First-principles data

tetragonal Fe$_{2}$P$_{2}$Sc [I4/mmm]
functional: r2SCAN
unscreened intraband plasma energy: 3.88 eV
lowest principal unscreened plasma frequency: 3.34 eV
energy of the lowest plasmon mode: 20.59 eV
solar absorptance of an opaque sample: 49 %
daylight transmission at 10 nm thickness: 31 %
hyperbolic bandwidth: 0.00 eV

Sr4In3 [R-3]
functional: r2SCAN
unscreened intraband plasma energy: 2.24 eV
lowest principal unscreened plasma frequency: 2.17 eV
energy of the lowest plasmon mode: 9.95 eV
localized surface plasmon resonance quality factor −ε$_{1}$/ε$_{2}$ at 633 nm: 0.60
solar absorptance of an opaque sample: 37 %
daylight transmission at 10 nm thickness: 40 %

tetragonal CrFe$_{2}$ [I4/mmm]
functional: r2SCAN
unscreened intraband plasma energy: 4.04 eV
lowest principal unscreened plasma frequency: 3.59 eV
energy of the lowest plasmon mode: 7.06 eV
solar absorptance of an opaque sample: 43 %
daylight transmission at 10 nm thickness: 18 %
hyperbolic bandwidth: 0.00 eV

orthorhombic AsInNi$_{3}$ [Pbcm]
functional: r2SCAN
unscreened intraband plasma energy: 3.31 eV
lowest principal unscreened plasma frequency: 2.43 eV
energy of the lowest plasmon mode: 16.41 eV
localized surface plasmon resonance quality factor −ε$_{1}$/ε$_{2}$ at 633 nm: 0.22
solar absorptance of an opaque sample: 42 %
daylight transmission at 10 nm thickness: 33 %